Calculated properties

[MACE-MPA-0 (machine-learned potential)] rhombohedral SbScO3 (R3m): G_VRH = 36.47 GPa, VRH-averaged elastic modulus E = 95.56 GPa, elastic stiffness c11 = 193.5 GPa, elastic stiffness c12 = 95.16 GPa, elastic stiffness c13 = 39.62 GPa, elastic stiffness c33 = 94.28 GPa
[MACE-MPA-0 (machine-learned potential)] YNi4GaAl2 (R-3m): G_VRH = 43.62 GPa, VRH-averaged elastic modulus E = 115.3 GPa, elastic stiffness c11 = 198.0 GPa, elastic stiffness c12 = 94.43 GPa, elastic stiffness c13 = 72.48 GPa, elastic stiffness c33 = 129.4 GPa
[PET-OMat-S (machine-learned potential)] LaNiNb2O7Br (P4/mmm): G_VRH = 56.37 GPa, VRH-averaged elastic modulus E = 148.7 GPa, elastic stiffness c11 = 241.3 GPa, elastic stiffness c12 = 38.23 GPa, elastic stiffness c13 = 108.2 GPa, elastic stiffness c33 = 268.2 GPa
[SevenNet-l3i5+D3(BJ) (machine-learned potential)] trigonal In4TeSe2S (P3m1): G_VRH = 9.89 GPa, VRH-averaged elastic modulus E = 26.30 GPa, elastic stiffness c11 = 53.37 GPa, elastic stiffness c12 = 26.81 GPa, elastic stiffness c13 = 14.41 GPa, elastic stiffness c33 = 29.94 GPa
[PET-OMAD-S (machine-learned potential)] monoclinic In5BAs6 (Pm): G_VRH = 25.43 GPa, VRH-averaged elastic modulus E = 66.68 GPa, Voigt-Reuss-Hill Poisson ratio ν_VRH = 0.311, empirically estimated Vickers hardness = 3.840 GPa, polycrystalline longitudinal sound velocity = 4.059 km/s, polycrystalline shear wave velocity = 2.126 km/s
[SevenNet-l3i5 (machine-learned potential)] rhombohedral Ag3TeS3F (R3m): G_VRH = 6.42 GPa, VRH-averaged elastic modulus E = 18.14 GPa, elastic stiffness c11 = 49.11 GPa, elastic stiffness c12 = 29.32 GPa, elastic stiffness c13 = 26.15 GPa, elastic stiffness c33 = 47.55 GPa
[MACE-MPA-0 (machine-learned potential)] orthorhombic InLa3Mg2 (Cmmm): G_VRH = 20.79 GPa, VRH-averaged elastic modulus E = 53.46 GPa, Voigt-Reuss-Hill Poisson ratio ν_VRH = 0.286, polycrystalline longitudinal sound velocity = 3.656 km/s, polycrystalline shear wave velocity = 2.002 km/s, θD from the mean sound velocity = 211.7 K
[MACE-MPA-0 (machine-learned potential)] tetragonal Ta2CaBaO6 (P4/mmm): G_VRH = 59.97 GPa, VRH-averaged elastic modulus E = 161.4 GPa, elastic stiffness c11 = 330.3 GPa, elastic stiffness c12 = 103.7 GPa, elastic stiffness c13 = 92.68 GPa, elastic stiffness c33 = 333.4 GPa
[EAM (force field)] cubic Al (aluminum) (Fm-3m): G_VRH = 32.25 GPa, VRH-averaged elastic modulus E = 85.41 GPa, energy relative to the Pm-3n phase = -1.36 meV atom⁻¹, Voigt-Reuss-Hill Poisson ratio ν_VRH = 0.324, polycrystalline longitudinal sound velocity = 6.735 km/s, polycrystalline shear wave velocity = 3.434 km/s [experiment: shear modulus = 25 GPa, Young's modulus = 72 GPa (fcc, 293 K), Poisson's ratio = 0.345 (isotropic), longitudinal speed of sound = 6420 m/s, or 6.42 km/s (298 K, rolled), transverse speed of sound = 3111 m/s (isotropic, derived from tabulated elastic moduli)]
[SevenNet-l3i5 (machine-learned potential)] L21 GaMnCo2: G_VRH = 52.43 GPa, VRH-averaged elastic modulus E = 143.4 GPa, total energy with respect to the P4/mmm structure (form 1) = -118.6 meV atom⁻¹, Voigt-Reuss-Hill Poisson ratio ν_VRH = 0.367, polycrystalline longitudinal sound velocity = 5.390 km/s, polycrystalline shear wave velocity = 2.467 km/s
[PET-OMat-S (machine-learned potential)] CoAg2PdIn2 (P3m1): G_VRH = 19.80 GPa, VRH-averaged elastic modulus E = 55.62 GPa, elastic stiffness c11 = 154.5 GPa, elastic stiffness c12 = 82.95 GPa, elastic stiffness c13 = 60.49 GPa, elastic stiffness c33 = 158.1 GPa
[PET-OMat-S (machine-learned potential)] monoclinic MnCuSrGe2 (C2) (remark: not the ground state): G_VRH = 37.33 GPa, VRH-averaged elastic modulus E = 91.85 GPa, maximum zone-centre phonon frequency ω_max of the modelled cell = 232.0 cm^-1, energy relative to the ordered I-4m2 structure = 21.18 meV atom⁻¹, Voigt-Reuss-Hill Poisson ratio ν_VRH = 0.230, polycrystalline longitudinal sound velocity = 4.206 km/s